crystal & system & functional & remark & E_bind (>0 if bound) with respect to 2 separate H_i at 6.0 Å inside a-InGaZnO4, E_F at the a-InGaZnO4 valence-band maximum [eV] & binding energy, positive = bound, referenced to 2 separate H interstitial atoms 6.0 Å into the amorphous InGaZnO4, at E_F = E_mid(a-InGaZnO4) [eV] & binding energy (positive if bound) relative to 2 separate atoms of interstitial H 6.0 Å into the amorphous InGaZnO4, Fermi level at the CBM of amorphous InGaZnO4 [eV] \\
\hline
V_O–2H complex near the interface of a-SiO2 on a-InGaZnO4 & 6.3 Å into the amorphous InGaZnO4 from interface 2 & r2SCAN & one site in one model; an unsure charge correction; a lower structure may be missing; the passivant doesn't stay bonded at the defect; includes a wider rearrangement of the stack; its depth differs with its charge; not checked against measurements & -0.27 & -0.27 & -0.27 \\